DFT results

O atom elimination from RhOI2 upon gas-phase electron capture to leave the RhI2⁻ anion by r2SCAN-D4//ωB97X-D3(BJ) (remark: not checked against measurements) -> thermochemical threshold at 0 K 0.85 eV
interstitial hydrogen in amorphous gallium zinc oxide (Ga:Zn = 2:1), arithmetic mean of 8 sites, each with 1 Ga and 2 Zn adjacent to the hydroxyl group's O atom by HSE06 (remark: a learned potential made the glass; not checked against measurements) -> minimum single-hop proton migration barrier to another O, q = +1 0.53 eV